Computed values

Task: estimate the DFT (PBE) result for RuNiCu$_2$Al$_4$ in #65.
Answer: DOS near E$_F$ (about ±0.4 eV) 0.390 states/eV per atom, Hill-averaged shear modulus G$_H$ 67.35 GPa and aggregate Young's modulus Y (VRH) 176.0 GPa